DFT results

r2SCAN with HSE06 band edges + a polaron self-interaction correction predicts that an Er atom occupying a Hf lattice site (Er(Hf)) in HfSiO4 [I4_1/amd, tetragonal] (remark: such peaks were too low in GaN; this method missed its lab check on levels) has a luminescence peak if a centre of charge 0 captures an electron radiatively of 5.29 eV.
r2SCAN with HSE06 band edges predicts that vanadium (V, which isn't a vacancy) on Mg's site in MgAl2O4 spinel [Fd-3m] (remark: such peaks were too low in GaN; this method missed its lab check on levels) has a luminescence peak if a centre of charge +2 captures an electron radiatively of 3.43 eV.